When Ta6Nb2Au (C2/m, monoclinic) is calculated with r2SCAN, the N_5d(EF) of Ta in states/(eV·Ta atom) is 0.73, the N_4d(EF) of Nb in states/(eV·Nb atom) is 0.68 and the N_5d(EF) of Au in states/(eV·Au atom) is 0.19. When Ag2NiFeF7 (Imma) is calculated with HSE06, the largest unsigned sphere-projected magnetic moment among iron sites is 4.10 μ_B, the largest unsigned sphere-projected magnetic moment among nickel sites is 1.74 μ_B and the largest unsigned sphere-projected magnetic moment among fluorine sites is 0.14 μ_B.